Calculations on Al₄Cu₅ (110) (space group I4/mmm, No. 139) (slab thickness = 11.1 Å) with DFT-PBEsol (remark: doubtful: the k-mesh, or the interpolation on it, may be too coarse) yield a work function Φ of 4.53 eV.

Calculations on Zn₂CuMgSe₄ (100) (space group I-42m, No. 121) (slab thickness = 14.0 Å) with r2SCAN+D3(BJ) yield a work function Φ of 5.40 eV.

Calculations on SnAu₂Mg₄ (10-11) (space group R-3m, No. 166) (slab thickness = 11.9 Å) with DFT-HSE06 yield a work function Φ of 3.61 eV.

Calculations on RhIrW (010) (space group P2₁/m, No. 11) (slab thickness = 4.3 Å) with DFT-PBEsol yield a work function Φ of 5.09 eV.

Calculations on AgAuMg₂ (110) (space group Fm-3m, No. 225) (slab thickness = 18.5 Å) with DFT (LDA) yield a work function Φ of 4.33 eV.

With DFT-HSE06, we obtain for NiCaGe (100) (space group P4/nmm, No. 129) (slab thickness = 12.4 Å) a work function Φ of 3.28 eV.

With DFT-r2SCAN, we obtain for D024 Pd₃Zr (0001) (space group P6₃/mmc, No. 194) (slab thickness = 11.5 Å) a work function Φ of 4.66 eV.

Calculations on InCuAg₂S₄ (100) (space group I-4, No. 82) (slab thickness = 8.4 Å) with DFT (LDA) yield a work function Φ of 5.37 eV.